Computed values

GaN capped with Si3N4 on its polar surfaces, Si atom (bonded to 3 N at 1.73 to 1.80 Å; 1.7 Å from the defect's centre; 4.5 Å into the amorphous Si3N4 from the interface at the Ga face (0001) of GaN) at an N vacancy (charge 0; spin moment 1 μB; 3.4 Å into the amorphous Si3N4 from the interface at the Ga face (0001) of GaN) in a stack by HSE06 (remark: one small model of the interface) → intrinsic-atomic-orbital (IAO) charge of Si (ground state) 1.06 e
nitrided SiO2 on Si0.75Ge0.25(110) coherently strained to Si, Si atom (bonded to 3 O at 1.54 to 1.55 Å; 0.0 Å from the defect's centre; 5.7 Å into the amorphous SiO2 from the interface) at a Si dangling bond (backed by three O) (charge +1; 5.7 Å into the amorphous SiO2 from the interface) in a stack by HSE06 (remark: one small model of the interface) → intrinsic-atomic-orbital (IAO) charge of Si (ground state) 1.92 e